DFT results

LAK on r²SCAN geometries gives an O atom (bonded to 3 Ga at 1.83 to 1.92 Å) in amorphous Ga2O3 (defect-free, quenched sample 8) (remark: such values missed their lab check; a learned potential made the glass) a ¹⁷O QCC (C_Q) of 4.42 MHz. HSE06 on r²SCAN geometries predicts that an O atom (bonded to 3 In and 1 Ga; 2.55 Å from the defect) at an O vacancy with one H 3.3 Å away (charge -1; as H on metal; the missing O was bonded to 2 Ga and 1 Zn; the metals nearest to the vacant site are Ga at 1.6 Å, In at 2.0 Å, Ga at 2.2 Å, Zn at 3.3 Å and In at 3.7 Å) in amorphous phase of In-Ga-Zn-O with 10:1:1 cation stoichiometry (remark: such values missed their lab check; a learned potential made the glass; it may ionize in a larger cell; metals trap two of the electrons, and in HSE06 such forms are almost never as stable as charge +1; includes a lasting rearrangement of the glass) has a ¹⁷O QCC (C_Q) of 3.93 MHz.